Simulation summary

| Crystal | Symmetry | System | Theory | Remark | γ_surf [J m⁻²] | measured |
|---|---|---|---|---|---|---|
| rutile O2W(100) slab | - | t_film = 12.5 Å | DFT-PBE | - | 1.46 | - |
| rhombohedral GaInMgO4(11-20) slab | R3m | t_film = 5.1 Å | DFT (LDA) | doubtful: it includes the strain energy of another functional's geometry | 1.53 | - |
| rhombohedral AlGaO3(0001) slab | R-3 | t_film = 8.9 Å | DFT-PBEsol | doubtful: it includes the strain energy of another functional's geometry | 1.38 | - |
| rhombohedral CGeSi2(11-20) slab | R3m | t_film = 10.0 Å | CHGNet 0.3.0 (machine-learned potential) | - | 0.57 | - |
| cubic CoFeMn2(110) slab | F-43m | t_film = 4.0 Å | MEAM (force field) | - | 1.81 | - |
| orthorhombic CGeSi4(010) slab | Imm2 | t_film = 5.4 Å | DFT-PBE | doubtful: it includes the strain energy of another functional's geometry | 1.34 | - |
| Ni(110) slab | - | t_film = 13.5 Å | PET-OMat-S (machine-learned potential) | - | 2.45 | Ni (Fm-3m): mean surface energy 2.28 J/m² |
| beta-BFe(001) slab | Pnma | t_film = 9.9 Å | rev-vdW-DF2 | doubtful: it includes the strain energy of another functional's geometry | 3.29 | - |
| FeGe2 | I4/mcm | (101) surface, 7.5 Å film | DFT-PBEsol | not the ground state | 1.28 | - |
| La2Co3 | Cmce | (110) surface, 6.4 Å film | DFT-PBEsol | - | 1.35 | - |
| trigonal BaSi2(11-20) slab | - | t_film = 12.2 Å | DFT (LDA) | doubtful: it includes the strain energy of another functional's geometry | 0.73 | - |
| Y4AgHg2In | R-3m | (11-20) surface, 10.3 Å film | PET-MAD-S 1.6 (machine-learned potential) | - | 1.04 | - |